Simulation summary

a free-standing (0001) film of 7 cation layers cut from α (corundum, R-3c) Al2O3, indexed on a 4.8 × 4.8 × 13.0 Å cell, 2×2 cell, bare, doped with 1 In for Al per 78 Å² cell, dopants in the second cation layer; r2SCAN+rVV10 (remark: not checked against measurements); average bond-vector distortion on doping, cation layer 7 counted from the dopant side: 0.00 Å